Calculated properties

Task: estimate the r2SCAN+rVV10 result for the reaction H* + H* → H2(g) (recombinative desorption) at the two atoms of one dimer (Ge-H and Ge-H) on otherwise clean Si(001)-2×1, with its top three layers of Ge (2.36 nm² cell) (remark: other bonds change too; the surface rearranged as it relaxed).
Answer: H-H distance at the transition state (a bond that the reaction forms) 1.11 Å, Ge-H distance at the transition state (a bond that the reaction breaks, shorter of two) 1.69 Å, Ge-H distance at the transition state (a bond that the reaction breaks, longer of two) 2.02 Å and lower bound on the transition state's imaginary frequency 1177 cm-1

Task: estimate the r2SCAN+rVV10 result for the reaction H* + H* → H2(g) (recombinative desorption) with one atom from each of two neighbouring top atoms that aren't dimerised (GeH-H and SnH-H) on Ge(001) surface with a 2×1 surface unit cell and H termination (2.56 nm² slab cell).
Answer: H-H distance at the transition state (a bond that the reaction forms) 0.78 Å, Ge-H distance at the transition state (a bond that the reaction breaks) 2.53 Å, Sn-H distance at the transition state (a bond that the reaction breaks) 2.29 Å and lower bound on the transition state's imaginary frequency 378 cm-1

Task: estimate the r2SCAN+rVV10 result for the reaction H(g) + NH2* → NH* + H2(g) (abstraction by a radical) at a surface Si atom on otherwise H-covered 4H-SiC(11-20) (a neighbouring C bears H, 1.07 nm² cell).
Answer: H-H distance at the transition state (a bond that the reaction forms) 0.87 Å, N-H distance at the transition state (a bond that the reaction breaks) 1.36 Å and lower bound on the transition state's imaginary frequency 1023 cm-1

Q: What does r2SCAN+rVV10 give for the reaction O-H* + SiH2(NHtBu)2 → O-SiH(NHtBu)2* + H2 (first ligand exchange) on hydroxylated α-cristobalite SiO₂(101) (single silanols, 4.9 OH/nm²) (periodic cell with a 1.63 nm² cross section)?
A: The H-H distance at the transition state (a bond that the reaction forms) is 0.96 Å, the Si-O distance at the transition state (a bond that the reaction forms) is 2.04 Å, the O-H distance at the transition state (a bond that the reaction breaks) is 1.29 Å, the Si-H distance at the transition state (a bond that the reaction breaks) is 1.70 Å and the lower bound on the transition state's imaginary frequency is 1021 cm-1.

Q: What does r2SCAN+rVV10 give for the reaction H* + H* → H2(g) (recombinative desorption) at the two atoms of one dimer (Si-H and Si-H) on H-covered Si(001)-2×1, calculated in a cell of four dimers (1.18 nm² slab cell)?
A: The H-H distance at the transition state (a bond that the reaction forms) is 0.96 Å, the Si-H distance at the transition state (a bond that the reaction breaks, shorter of two) is 1.69 Å, the Si-H distance at the transition state (a bond that the reaction breaks, longer of two) is 2.12 Å and the lower bound on the transition state's imaginary frequency is 828 cm-1.